Computed values

N on O's site next to a vacancy of Zn in wurtzite ZnO (space group P63mc) (net spin 1 μB at charge 0 and 2 μB at charge -1, in a metastable form at charge 0) was studied in HSE06 (remark: one charge is never the lowest (negative U); may be a broken-symmetry spin state; the carrier's state changes on the way, so the curve is extrapolated; from an extrapolated curve; such barriers missed their lab check, and real ones can be far lower), where its E_b,n (classical, CC diagram, q = 0 before capture) equals 0.22 eV.